Computed values

When CuSb2Se6 (No. 12) is calculated with r2SCAN+rVV10, the cell volume per atom is 25 Å³/atom.

When Na2InGaTe4 (Amm2) is calculated with LAK, the cell volume per atom is 37 Å³/atom.

When RbAgHgS2 (No. 119) is calculated with r2SCAN, the cell volume per atom is 25 Å³/atom.

When ScB3N4 (No. 38) (Imm2 atomic arrangement) is calculated with OFR2, the cell volume per atom is 8 Å³/atom.

When IrPTe (P21/c) is calculated with mBEEF, the cell volume per atom is 19 Å³/atom.

We ran PBEsol on SrNiGe3 (No. 107) and found that its cell volume per atom is 19 Å³/atom.

We ran PET-OMat-S (machine-learned potential) on TlHBr2 (I4/mcm) and found that its cell volume per atom is 30 Å³/atom.

We ran MEAM (force field) on Ni2Al3 (I4/mmm) (+2.4% uniaxial strain along [100]) and found that its cell volume per atom is 13 Å³/atom.

We ran r2SCAN-L on Ti5Nb4Ir (No. 123) and found that its cell volume per atom is 17 Å³/atom.

We ran PBEsol on CaAuO2 (Cmmm) and found that its cell volume per atom is 14 Å³/atom.

We ran r2SCAN+rVV10 on NiSe5SF2 (No. 1) and found that its cell volume per atom is 21 Å³/atom.

When Nb12MoW3 (No. 139) (-1% biaxial strain parallel to (001)) is calculated with r2SCAN, the cell volume per atom is 17 Å³/atom.